Task: estimate the hybrid DFT (HSE06) result for H on C's site in 4H-SiC (P63mc) (4H polytype, quasi-cubic (k) C site, charge -1, H relaxed off the site) (remark: from a small supercell, whose images affect the defect strongly).
Answer: interatomic distance between H and the closest of the silicon atoms neighboring it or its unrelaxed position 1.53 Å, d(H–Si) for the 2nd closest Si neighboring H or its starting site 1.70 Å, interatomic distance from H to its 3rd nearest Si among the neighbours of H and of its original site 2.29 Å, interatomic distance between H and the closest of the carbon atoms neighboring it or its unrelaxed position 2.42 Å and H–Si distance (4th nearest Si among the neighbors of H and of its original site) 2.53 Å

Task: estimate the RPBE//r2SCAN+rVV10 result for the etch step (*N)2SiF2 + HF(g) + HF(g) → (*N)SiF3 + *NH + HF(g) (HF breaking the Si-N back bond, with a second HF as the proton's relay; once the site has reacted with 1 HF) on amorphous Si3N4 with 4.3 NH2 and 4.3 NH per nm² (at the Si that starts bonded to F at 1.59, F at 1.61, N at 1.73 and N at 1.75 Å, whose 1.73 Å bond breaks, 1.16 nm² cell) (remark: r2SCAN+rVV10 missed its lab check on barriers; a higher saddle may lie on the way; a proton is already shared or passed in the adsorbed state; its edge-sharing tetrahedra may be unusually reactive; one patch of a glass that a learned potential made; one site of one small amorphous model; the surface is metastable, as it has a lower form).
Answer: ΔE‡ relative to the adsorbed reactants 1.59 eV and largest forward energy span between any two states of the reaction profile, including desorption 1.59 eV

Q: What does rev-vdW-DF2 give for the band of the symmetric Ru-C stretch of CH3 bonded to three Ru (one mode per cell) at the reacting site after the step GaMe3 → GaMe2* + Me* on clean Ru(0001) surface (1.0 nm² cell) (remark: the product may have lower forms)?
A: The average length of the bonds undergoing the stretching vibration is 2.290 Å.

Task: estimate the optB86b-vdW result for an antiparallel bilayer of H-WTe2 on GaS in AbbA BaB stacking (sites lettered from the bottom, anions in capitals, strained to a common lattice) (remark: not checked against measurements).
Answer: electrostatic potential offset between vacuum plateaus (top minus bottom) 19.7 mV, rigid-layer shear (C) mode frequency 15.3 cm⁻¹ and layer-breathing mode (LBM) frequency for rigid layers 27.4 cm⁻¹

Task: estimate the HSE06 on r2SCAN geometries result for a Ga atom (bonded to 4 O; 2.35 Å from the defect) at an O vacancy holding two H (charge 0; as two H on metals; the missing O was bonded to 4 In; nearest metals In at 2.1 Å, In at 2.2 Å, In at 2.3 Å, In at 2.4 Å and Ga at 3.2 Å) in a-InGaZnO (In:Ga:Zn = 4:1:1) (remark: such values missed their lab check; a learned potential made the glass).
Answer: quadrupole interaction constant C_Q of the ⁷¹Ga nucleus 14.8 MHz

Task: estimate the HSE06-D3(BJ)//r2SCAN+rVV10 result for the etch step Br2(g) → Br (on 1 O) + Br (on 2 Zr), with the surface's O-Zr and Zr-O formed, and O-Zr and Zr-O parted (Br2 breaking its Br-Br bond) on uncovered monoclinic ZrO2 (001) (1.07 nm² cell) (remark: not checked against measurements; a higher saddle may lie on the way; the saddle covers only a later part of the step; the saddle covers only part of the step; the saddle may be that of another motion; the surface is metastable, as it has a lower form).
Answer: reverse activation barrier, E_a,rev 0.18 eV

Q: What does rev-vdW-DF2//r2SCAN+rVV10 give for the reaction F(g) → F(surface) on F-adsorbed GaAs(110) (θ = 1.5 F/nm², initially adsorbate-free surface) (1.35 nm² cell) (remark: r2SCAN+rVV10 missed its lab check on metals; a rebuilt layer, which a real surface needn't reach)?
A: The mean reaction energy between zero coverage and this coverage is -4.29 eV.

Q: What does RPBE//rev-vdW-DF2 give for SiH2I2 adsorbed on Si-terminated IrSi(011) (axes b < a < c) precovered with 2.5 CH2CHCH2 per nm² (1.57 nm² cell) (remark: the same calculation in rev-vdW-DF2 missed its lab check on clean surfaces; it may split as it lands)?
A: The E_ads (negative if bound) is 0.28 eV.

Q: What does DFT (r2SCAN) give for an O atom (bonded to 2 In and 2 Zn; 2.79 Å from the defect) at an O vacancy with one H 3.7 Å away (charge +1; as H on metal; the missing O was bonded to 3 In and 2 Zn; the metals nearest to the vacant site are Zn at 2.2 Å, In at 2.2 Å, In at 2.3 Å, In at 2.5 Å and Zn at 2.5 Å) in a-InGaZnO (In:Ga:Zn = 2:1:3) (remark: not checked against measurements; a learned potential made the glass; without the cell's charged background, about 0.2 eV higher per unit of positive charge; with the core hole its sign may differ)?
A: The initial-state O 1s binding energy relative to the average for oxygen in the defect-free film is 0.33 eV and the initial-state O 1s core-level shift (CLS) from the same atom's binding energy in the pristine structure is -0.03 eV.

Task: estimate the r2SCAN ΔSCF on r2SCAN+rVV10 geometries result for a surface O atom (bonded to H and 2 Al, and to Ga of the adsorbate; donating 2 H bonds to O; 0.1 Å above the adsorbate-free surface's top heavy atom) beside the adsorbed product of the step O-H* + GaMe3 → O-GaMe2* + CH4 on hydroxyl-terminated α-Al2O3(0001) at a bridging OH coverage of 15.3 nm⁻² (coverage 0.73 per nm²) (remark: its lab check passed, but had no case like this; the product may have lower forms).
Answer: final-state contribution to the O 1s core-level shift relative to the substrate peak 0.44 eV

Q: What does DFT (LDA) give for a rocksalt MgO/ZnO (001) superlattice (3 and 1 cation planes in turn, stress-free, space group P4/mmm, pseudocubic axes a ≤ b, single domain at 0 K and fixed strain) (remark: not checked against measurements; r2SCAN+rVV10 misses the rise in permittivity seen in real (Be,Mg)O films)?
A: The average static dielectric constant is 11.9, the total (electronic + ionic) out-of-plane dielectric constant is 11.5, the static k-value in the a direction is 12.2, the static κ along the b axis is 12.2 and the static relative permittivity along the c axis is 11.5.

Task: estimate the DFT (r2SCAN) result for iodine at a substitutional site in cubic diamond (carbon) (remark: this charge state isn't settled).
Answer: shortest I–C separation, defect charge 0 1.94 Å, distance of the I atom from the lattice site, charge 0 0.34 Å, shortest I–C separation, defect charge -2 2.00 Å and distance of the I atom from the lattice site, charge -2 0.56 Å

Q: What does hybrid DFT (HSE06) give for interstitial O in amorphous In-Zn oxide (In:Zn = 5:1) (at a site where it rests at charge 0 as a peroxide ion, with O bonded to In at 2.31 Å, In at 2.36 Å, In at 2.42 Å, and O bonded to Zn at 2.06 Å, In at 2.20 Å, In at 2.39 Å) (remark: a learned potential made the glass; not checked against measurements, and a related check on crystals missed; a single hole may be bound too weakly; one site in one model; a lower form of another sort isn't counted)?
A: The trap depth E_c − E_t (0/1−) is -0.27 eV and the trap depth E_c − E_t (1−/2−) is 0.86 eV.

Task: estimate the CCSD(T)//ωB97X-D3(BJ) result for the gas-phase dissociation ScEt2(OH) → ScEt(OH) + C2H5 (remark: not checked against measurements).
Answer: bond strength (BDE, 0 K) 2.93 eV

Task: estimate the r2SCAN+rVV10 result for a surface Ir atom (bonded to 9 Ir, and to C of the adsorbate; 0.1 Å above the adsorbate-free surface's top heavy atom) beside the adsorbed product of the step Cu(acac)2 → Cu(acac)* + acac* on clean Ir(111) surface (coverage 0.98 per nm²) (remark: the product may have lower forms).
Answer: shortest Ir–Ir bond length 2.70 Å, longest Ir–Ir bond 2.76 Å and substrate–adsorbate bond distance d(Ir–C) 2.17 Å

Q: What does HSE06 on r2SCAN geometries give for a Ga atom (bonded to 5 O; 2.06 Å from the defect) at an O vacancy (charge +2; the missing O was bonded to 1 In and 2 Ga; nearest metals Ga at 2.1 Å, In at 2.3 Å, Ga at 2.4 Å, Ga at 3.0 Å and In at 3.5 Å) in indium gallium oxide (amorphous, 1 In per 1 Ga) (remark: such values missed their lab check; a learned potential made the glass)?
A: The quadrupole interaction constant C_Q of the ⁷¹Ga nucleus is 12.6 MHz.